DFT results

gaseous Ir(PH3)⁺, triplet, cation of: (phosphine)iridium
functional: ωB97X-D3(BJ)
interatomic distance d(Ir-P): 2.209 angstrom